DFT results

According to MACE-MPA-0 (machine-learned potential), Mn2CdHgS3Se [Pm, monoclinic] (remark: not the ground state) has a Hill-averaged shear modulus GH of 12.55 GPa, a VRH-averaged elastic modulus E of 34.51 GPa, a Poisson's ratio νH in the Hill approximation of 0.375, a polycrystalline P-wave velocity of 3.568 km s⁻¹, a transverse wave speed cT in a polycrystalline solid of 1.595 km s⁻¹ and an elastic Debye temperature θD of 182.8 K. According to GFN1-xTB (tight binding), ZrTi3S8 [R-3m] has a Hill-averaged shear modulus GH of 16.36 GPa, a VRH-averaged elastic modulus E of 41.35 GPa, a highest Γ-point phonon frequency of the simulation cell of 342.9 cm⁻¹, a Poisson's ratio νH in the Hill approximation of 0.264, a polycrystalline P-wave velocity of 3.839 km s⁻¹ and a transverse wave speed cT in a polycrystalline solid of 2.176 km s⁻¹. According to MACE-MPA-0 (machine-learned potential), MgHg3S2SeTe [Cm, monoclinic] has a Hill-averaged shear modulus GH of 13.10 GPa, a VRH-averaged elastic modulus E of 34.98 GPa, a highest Γ-point phonon frequency of the simulation cell of 296.2 cm⁻¹, an E_mix (ref. Hg4S2SeTe and Mg4S2SeTe, both Cm) of 9.278 meV atom⁻¹, a Poisson's ratio νH in the Hill approximation of 0.335 and a polycrystalline P-wave velocity of 2.889 km s⁻¹. At the PET-OMat-S (machine-learned potential) level, Lu2NiZn [Fm-3m] shows a Hill-averaged shear modulus GH of 30.82 GPa, a VRH-averaged elastic modulus E of 82.26 GPa, an elastic stiffness coefficient c11 of 124.3 GPa, an elastic stiffness coefficient c12 of 62.10 GPa, an elastic stiffness coefficient c44 of 30.64 GPa and a Poisson's ratio νH in the Hill approximation of 0.335. According to DFT (PBEsol), YInAl2N4 [I-4, tetragonal] has a Hill-averaged shear modulus GH of 57.74 GPa, a VRH-averaged elastic modulus E of 154.3 GPa, an elastic stiffness coefficient c11 of 224.1 GPa, an elastic stiffness coefficient c12 of 128.2 GPa and an elastic stiffness coefficient c13 of 139.2 GPa. At the MACE-MPA-0+D3(BJ) (machine-learned potential) level, Ba3In4O9 [R3, rhombohedral] shows a Hill-averaged shear modulus GH of 45.94 GPa, a VRH-averaged elastic modulus E of 120.7 GPa, an elastic stiffness coefficient c11 of 191.1 GPa, an elastic stiffness coefficient c12 of 85.73 GPa, an elastic stiffness coefficient c13 of 53.06 GPa and an elastic stiffness coefficient c33 of 208.1 GPa. At the SevenNet-0 (machine-learned potential) level, AgIrCuAl3 [P2/m, monoclinic] shows a Hill-averaged shear modulus GH of 24.32 GPa, a VRH-averaged elastic modulus E of 67.59 GPa, a Poisson's ratio νH in the Hill approximation of 0.390, a polycrystalline P-wave velocity of 4.367 km s⁻¹, a transverse wave speed cT in a polycrystalline solid of 1.856 km s⁻¹ and an elastic Debye temperature θD of 240.9 K. At the PET-OMat-S (machine-learned potential) level, BaCaN12 [Pm] shows a Hill-averaged shear modulus GH of 11.53 GPa, a VRH-averaged elastic modulus E of 31.09 GPa, a highest Γ-point phonon frequency of the simulation cell of 2267 cm⁻¹, a Poisson's ratio νH in the Hill approximation of 0.348, a polycrystalline P-wave velocity of 4.294 km s⁻¹ and a transverse wave speed cT in a polycrystalline solid of 2.073 km s⁻¹. According to DFT (PBEsol), Sn3ZnSeTe3 [Amm2, orthorhombic] has a Hill-averaged shear modulus GH of 18.99 GPa, a VRH-averaged elastic modulus E of 48.23 GPa, a highest Γ-point phonon frequency of the simulation cell of 156.2 cm⁻¹, a Poisson's ratio νH in the Hill approximation of 0.270, a polycrystalline P-wave velocity of 3.100 km s⁻¹ and a transverse wave speed cT in a polycrystalline solid of 1.740 km s⁻¹. According to DFT (PBEsol), Hg3ZnS2Se2 [Cmm2] has a Hill-averaged shear modulus GH of 17.56 GPa, a VRH-averaged elastic modulus E of 47.91 GPa, a Poisson's ratio νH in the Hill approximation of 0.364, a polycrystalline P-wave velocity of 3.358 km s⁻¹, a transverse wave speed cT in a polycrystalline solid of 1.552 km s⁻¹ and an elastic Debye temperature θD of 177.2 K. According to SevenNet-0 (machine-learned potential), Na2HgSiS3Se [Cm, monoclinic] has a Hill-averaged shear modulus GH of 10.08 GPa, a VRH-averaged elastic modulus E of 26.64 GPa, a Poisson's ratio νH in the Hill approximation of 0.321, a polycrystalline P-wave velocity of 3.157 km s⁻¹, a transverse wave speed cT in a polycrystalline solid of 1.620 km s⁻¹ and an elastic Debye temperature θD of 186.5 K. According to SevenNet-l3i5 (machine-learned potential), CrCu3 [Pm-3m, cubic] (remark: not the ground state) has a Hill-averaged shear modulus GH of 37.05 GPa, a VRH-averaged elastic modulus E of 101.0 GPa, an elastic stiffness coefficient c11 of 148.8 GPa, an elastic stiffness coefficient c12 of 110.0 GPa, an elastic stiffness coefficient c44 of 56.98 GPa and a Poisson's ratio νH in the Hill approximation of 0.363. At the optB88-vdW level, K2AuBr2Cl2 [Cmmm, orthorhombic] shows a Hill-averaged shear modulus GH of 8.66 GPa, a VRH-averaged elastic modulus E of 22.04 GPa, a highest Γ-point phonon frequency of the simulation cell of 257.9 cm⁻¹, a Poisson's ratio νH in the Hill approximation of 0.272, a polycrystalline P-wave velocity of 2.660 km s⁻¹ and a transverse wave speed cT in a polycrystalline solid of 1.489 km s⁻¹. According to hybrid DFT (HSE06), TiMo2SiC4 [P3m1, trigonal] has a Hill-averaged shear modulus GH of 76.15 GPa, a VRH-averaged elastic modulus E of 204.0 GPa, an elastic stiffness coefficient c11 of 361.7 GPa, an elastic stiffness coefficient c12 of 236.3 GPa, an elastic stiffness coefficient c13 of 135.1 GPa and an elastic stiffness coefficient c33 of 251.5 GPa. At the Stillinger-Weber (force field) level, HgZnSe2 [P3m1] shows a Hill-averaged shear modulus GH of 22.97 GPa, a VRH-averaged elastic modulus E of 61.03 GPa, an elastic stiffness coefficient c11 of 100.1 GPa, an elastic stiffness coefficient c12 of 47.04 GPa, an elastic stiffness coefficient c13 of 38.71 GPa and an elastic stiffness coefficient c33 of 86.79 GPa. At the PET-OMat-S (machine-learned potential) level, La2PtAu [P4/mmm, tetragonal] shows a Hill-averaged shear modulus GH of 15.32 GPa, a VRH-averaged elastic modulus E of 42.95 GPa, an elastic stiffness coefficient c11 of 101.6 GPa, an elastic stiffness coefficient c12 of 57.10 GPa, an elastic stiffness coefficient c13 of 58.20 GPa and an elastic stiffness coefficient c33 of 102.7 GPa.